According to rev-vdW-DF2, an ordered monolayer of the phosphonic acid C12H27O3P (R-PO(OH)2 → RPO3H* + H*, R = dodecyl, H* on a surface anion) on bare α-Al2O3(1-102) (4.11 molecules per nm², 1 per cell) (remark: not checked against measurements) has a monolayer formation energy per molecule from the uncoated substrate and the vapor (negative values favorable) of -4.91 eV and a SAM formation energy per area vs the unfunctionalized surface and gas-phase precursor (favorable when negative) of -20.2 eV/nm².
According to rev-vdW-DF2, an ordered monolayer of the carboxylic acid C19H38O2 (R-COOH → RCOO* + H*, R = octadecyl, H* on a surface anion) on bare β-Ga2O3(010) (2.91 molecules per nm², 2 per cell) (remark: not checked against measurements; the uncoated surface has a lower, rebuilt form) has a monolayer formation energy per molecule from the uncoated substrate and the vapor (negative values favorable) of -3.93 eV and a SAM formation energy per area vs the unfunctionalized surface and gas-phase precursor (favorable when negative) of -11.4 eV/nm².
At the BEEF-vdW on rev-vdW-DF2 geometries level, an ordered monolayer of the carboxylic acid C12H24O3 (R-COOH → RCOO* + H*, R = 11-hydroxyundecyl, H* on a surface anion) on bare rutile SnO2(110) (3.11 molecules per nm², 2 per cell) (remark: not checked against measurements; sensitive to the slab's thickness) shows a monolayer formation energy per molecule from the uncoated substrate and the vapor (negative values favorable) of -2.72 eV.
At the r²SCAN+rVV10 on rev-vdW-DF2 geometries level, an ordered monolayer of the thiol C6HF5S (R-SH → RS* + H*, R = pentafluorophenyl, H* on a surface anion) on uncoated GaN(10-10) substrate (3.04 molecules per square nanometre, with 1 in the computational cell) (remark: not checked against measurements) shows a monolayer formation energy per molecule from the uncoated substrate and the vapor (negative values favorable) of -3.47 eV.
At the r²SCAN+rVV10 on rev-vdW-DF2 geometries level, an ordered monolayer of the amine C18H39N (R-NH2 → RNH2*, R = octadecyl) on clean tantalum (110) surface (5.21 molecules per square nanometre, with 2 in the computational cell) (remark: not checked against measurements) shows a monolayer formation energy per molecule from the uncoated substrate and the vapor (negative values favorable) of -2.46 eV and a work function of the surface without the monolayer of 5.00 eV.
At the optB88-vdW on rev-vdW-DF2 geometries level, an ordered monolayer of the thiol C11H22S (R-SH → RS* + H*, R = undec-10-enyl, H* on a surface anion) on bare monoclinic ZrO2(-111) (2.25 molecules per nm², 1 per cell) (remark: not checked against measurements) shows a monolayer formation energy per molecule from the uncoated substrate and the vapor (negative values favorable) of -2.68 eV.
At the r²SCAN+rVV10 on rev-vdW-DF2 geometries level, an ordered monolayer of the alkyne C8H6 (R-C≡CH → RCC* + ½ H2, R = phenyl) on clean rhodium (111) surface (4.6 molecules per square nanometre, with 2 in the computational cell) (remark: not checked against measurements) shows a monolayer formation energy per molecule from the uncoated substrate and the vapor (negative values favorable) of -2.51 eV and a work function of the surface without the monolayer of 5.25 eV.
At the BEEF-vdW on rev-vdW-DF2 geometries level, an ordered monolayer of the thiol C11H25NS (R-SH → RS* + ½ H2, R = 11-aminoundecyl) on clean iridium (111) surface (5.24 molecules per square nanometre, with 1 in the computational cell) (remark: not checked against measurements; a thicker slab probably binds a little more strongly) shows a monolayer formation energy per molecule from the uncoated substrate and the vapor (negative values favorable) of -2.12 eV.
According to r²SCAN+rVV10 on rev-vdW-DF2 geometries, an ordered monolayer of the phosphonic acid C12H11O3P (R-PO(OH)2 → RPO3H* + ½ H2, R = biphenyl-4-yl) on clean cobalt (0001) surface (4.76 molecules per square nanometre, with 2 in the computational cell) (remark: not checked against measurements) has a monolayer formation energy per molecule from the uncoated substrate and the vapor (negative values favorable) of -2.40 eV and a work function of the surface without the monolayer of 5.13 eV.
At the BEEF-vdW on rev-vdW-DF2 geometries level, an ordered monolayer of the phosphonic acid C4H11O3P (R-PO(OH)2 → RPO3H* + ½ H2, R = butyl) on clean rhenium (0001) surface (4.36 molecules per square nanometre, with 2 in the computational cell) (remark: not checked against measurements) shows a monolayer formation energy per molecule from the uncoated substrate and the vapor (negative values favorable) of -1.90 eV and a work function of the surface without the monolayer of 5.23 eV.
According to rev-vdW-DF2, an ordered monolayer of the thiol C6H6S (R-SH → RS* + H*, R = phenyl, H* on a surface anion) on bare rutile TiO2(110) (5.23 molecules per nm², 2 per cell) (remark: not checked against measurements; sensitive to the slab's thickness; not every molecule is bonded to the surface; protons moved, so the layer isn't quite the equation's product) has a monolayer formation energy per molecule from the uncoated substrate and the vapor (negative values favorable) of -0.88 eV and a SAM formation energy per area vs the unfunctionalized surface and gas-phase precursor (favorable when negative) of -4.6 eV/nm².
At the rev-vdW-DF2 level, an ordered monolayer of the alkene C13H27N (Ge-H* + R-CH=CH2 → Ge-CH2CH2R*, R = 11-aminoundecyl) on hydrogen-terminated germanium (100) 2×1 surface with one hydrogen atom on every dimer atom (3.13 molecules per square nanometre, with 1 in the computational cell) (remark: not checked against measurements) shows a monolayer formation energy per molecule from the uncoated substrate and the vapor (negative values favorable) of -2.36 eV and a SAM formation energy per area vs the unfunctionalized surface and gas-phase precursor (favorable when negative) of -7.4 eV/nm².
According to BEEF-vdW on rev-vdW-DF2 geometries, an ordered monolayer of the phosphonic acid C12H11O3P (R-PO(OH)2 → RPO3H* + ½ H2, R = biphenyl-4-yl) on bare Ag(111) (4.63 molecules per nm², 2 per cell) (remark: not checked against measurements) has a monolayer formation energy per molecule from the uncoated substrate and the vapor (negative values favorable) of -1.13 eV and a work function of the surface without the monolayer of 4.65 eV.
According to rev-vdW-DF2, an ordered monolayer of the aminosilane C22H49NSi (O-H* + R-SiMe2(NMe2) → O-SiMe2R* + HNMe2, R = octadecyl) on Si(111), with one OH on each top Si atom (2.61 molecules per square nanometre, with 1 in the computational cell) (remark: not checked against measurements) has a monolayer formation energy per molecule from the uncoated substrate and the vapor (negative values favorable) of -2.08 eV and a SAM formation energy per area vs the unfunctionalized surface and gas-phase precursor (favorable when negative) of -5.4 eV/nm².
According to BEEF-vdW on rev-vdW-DF2 geometries, an ordered monolayer of the phosphonic acid C11H26NO3P (R-PO(OH)2 → RPO3H* + ½ H2, R = 11-aminoundecyl) on clean aluminum (111) surface (4.15 molecules per square nanometre, with 2 in the computational cell) (remark: not checked against measurements; a thicker slab binds a little more weakly) has a monolayer formation energy per molecule from the uncoated substrate and the vapor (negative values favorable) of -2.88 eV.
At the BEEF-vdW on rev-vdW-DF2 geometries level, an ordered monolayer of the carboxylic acid C7H5F9O2 (R-COOH → RCOO* + ½ H2, R = 1H,1H,2H,2H-perfluorohexyl) on clean gold (111) surface (2.75 molecules per square nanometre, with 1 in the computational cell) (remark: not checked against measurements; without the herringbone reconstruction) shows a monolayer formation energy per molecule from the uncoated substrate and the vapor (negative values favorable) of 0.10 eV and a work function of the surface without the monolayer of 5.37 eV.
At the optB88-vdW on rev-vdW-DF2 geometries level, an ordered monolayer of the thiol C11H25NS (R-SH → RS* + ½ H2, R = 11-aminoundecyl) on uncoated NiAl(110) substrate (3.46 molecules per square nanometre, with 2 in the computational cell) (remark: not checked against measurements) shows a monolayer formation energy per molecule from the uncoated substrate and the vapor (negative values favorable) of -2.49 eV.
At the BEEF-vdW on rev-vdW-DF2 geometries level, an ordered monolayer of the thiol C11H25NS (R-SH → RS* + ½ H2, R = 11-aminoundecyl) on bare Cu(100) (3.94 molecules per nm², 1 per cell) (remark: not checked against measurements; without the metal adatoms that real thiolates bind) shows a monolayer formation energy per molecule from the uncoated substrate and the vapor (negative values favorable) of -1.75 eV.
According to rev-vdW-DF2, an ordered monolayer of the thiol C12H26S (R-SH → RS* + ½ H2, R = dodecyl) on bare RuAl(110) (3.99 molecules per nm², 1 per cell) (remark: not checked against measurements; r2SCAN+rVV10's magnetism here may be an artefact) has a monolayer formation energy per molecule from the uncoated substrate and the vapor (negative values favorable) of -3.14 eV, a SAM formation energy per area vs the unfunctionalized surface and gas-phase precursor (favorable when negative) of -12.5 eV/nm² and a work function of the surface without the monolayer of 4.97 eV.
According to r²SCAN+rVV10 on rev-vdW-DF2 geometries, an ordered monolayer of the amine C12H27N (R-NH2 → RNH2*, R = dodecyl) on clean platinum (111) surface (5 molecules per square nanometre, with 1 in the computational cell) (remark: not checked against measurements) has a monolayer formation energy per molecule from the uncoated substrate and the vapor (negative values favorable) of -2.00 eV and a work function of the surface without the monolayer of 5.84 eV.
At the r²SCAN+rVV10 on rev-vdW-DF2 geometries level, an ordered monolayer of the phosphonic acid C10H6F17O3P (R-PO(OH)2 → RPO3H* + ½ H2, R = 1H,1H,2H,2H-perfluorodecyl) on bare Ni(111) (2.4 molecules per nm², 1 per cell) (remark: not checked against measurements) shows a monolayer formation energy per molecule from the uncoated substrate and the vapor (negative values favorable) of -2.57 eV and a work function of the surface without the monolayer of 5.02 eV.
At the optB88-vdW on rev-vdW-DF2 geometries level, an ordered monolayer of the aminosilane C16H37NSi (O-H* + R-SiMe2(NMe2) → O-SiMe2R* + HNMe2, R = dodecyl) on OH-saturated 4H-SiC(0001), each outermost Si carrying one OH (3.05 molecules per square nanometre, with 1 in the computational cell) (remark: not checked against measurements; on the hexagonally stacked one of this polytype's two terraces; the reference surface relaxed to a lower form) shows a monolayer formation energy per molecule from the uncoated substrate and the vapor (negative values favorable) of -1.38 eV.